{"compound": "zinc-blende SiGe", "space_group": "F-43m", "system": "Ta on Si's site, an ordered alloy, charge 0, spin 1/2, about D2d symmetry, nucleus: Ta with 4 Ge at 2.53 Å, part of the defect and with the most spin", "method": "PBEsol on HSE06 geometries", "net spin on the atom (in its Voronoi cell) [electrons]": 0.653}
{"compound": "O_i defect in amorphous In-Ga-Zn oxide, cation ratio In:Ga:Zn = 10:1:1", "system": "averaged over sites, EF = CBM, ½O2 reference", "method": "r2SCAN meta-GGA", "remark": "a learned potential made the glass; not checked against measurements, and a related check on crystals missed", "formation energy (charge -2) [eV]": -0.22}
{"compound": "elemental silicon-I", "system": "substitutional Ge atom next to an interstitial N atom, spin state with total moment 1 μB for defect charge 0 and 0 μB for defect charge -1, metastable form of the defect at charge 0", "method": "HSE06 hybrid DFT", "remark": "such values missed their lab check", "relaxation energy (charge 0, from the geometry of charge -1) [eV]": 0.14, "Huang Rhys factor (charge 0, from the geometry of charge -1)": 6.6, "effective phonon energy (charge 0, along the 0/-1 configuration coordinate) [meV]": 22, "relaxation energy (charge -1, from the geometry of charge 0) [eV]": 0.15, "Huang Rhys factor (charge -1, from the geometry of charge 0)": 8.5, "effective phonon energy (charge -1, along the 0/-1 configuration coordinate) [meV]": 18}
{"compound": "polar o-HfO2 with 6.25% of the cations replaced by Lu and 1.56% of the O sites left vacant as compensation", "system": "Hf30Lu2O63 SQS (one configuration), (001) film strained biaxially by -2%, collective polarization reversal, o-t-o path", "method": "DFT-LDA", "remark": "not checked against measurements", "switching barrier [meV per formula unit]": 55.8, "energy of the reversed state relative to the start, with the dopants left in place [meV per formula unit]": 12.3, "spontaneous polarization (half the charge switched along c) [μC/cm²]": 57.1}
{"compound": "hydroxylated monoclinic HfO2(-111) slab carrying 2.3 bridging and 2.3 terminal OH groups per square nanometer", "system": "band of the symmetric Si-C stretch of CH3 bonded to Si (one mode per cell) at the reacting site after the step O-H* + SiMe3Cl → O-SiMe3* + HCl, 1.3 nm² surface cell", "method": "DFT (PBEsol)", "remark": "not checked against measurements; the product may have lower forms", "infrared intensity (per cell, field normal to the surface) [km/mol]": 0.6}
{"compound": "Sn-doped polar orthorhombic HfO2 (Pca2₁) with Sn on 6.25% of cation sites", "system": "Hf30Sn2O64 SQS (one configuration), (111) film strained biaxially by +2%, collective polarization reversal, o-t-o path", "method": "r2SCAN meta-GGA", "remark": "not checked against measurements; the tetragonal structure is distorted", "switching barrier [meV per formula unit]": 66.8, "energy of the reversed state relative to the start, with the dopants left in place [meV per formula unit]": 6.2, "spontaneous polarization (half the charge switched along c) [μC/cm²]": 42.6}
{"compound": "amorphous oxide of In and Ga in the atomic ratio 1:5", "system": "O atom (bonded to 2 In and 2 Ga; 3.15 Å from the defect) at interstitial H (charge -1; as a hydroxyl; nearest metals In at 2.5 Å, Ga at 2.6 Å, Ga at 2.6 Å, In at 3.0 Å and Ga at 3.2 Å)", "method": "r2SCAN meta-GGA", "remark": "not checked against measurements; a learned potential made the glass; metals trap two of the electrons, and in HSE06 such forms are almost never as stable as charge +1; without the cell's charged background, about 0.2 eV higher per unit of positive charge; with the core hole its sign may differ", "initial-state O 1s binding-energy shift (relative to its element's mean in the defect-free film) [eV]": 0.66, "initial-state O 1s binding-energy shift (relative to the same atom without the defect) [eV]": 0.17}
{"compound": "the reaction SiH2I2* → SiHI2* + H* on Si-terminated NiSi2(111) precovered with 15.6 Ni per nm²", "system": "1.15 nm² cell", "method": "RPBE//rev-vdW-DF2", "remark": "it binds differently on the clean surface", "energy of the transition state less that on the clean surface, both relative to the gas [eV]": -2.22}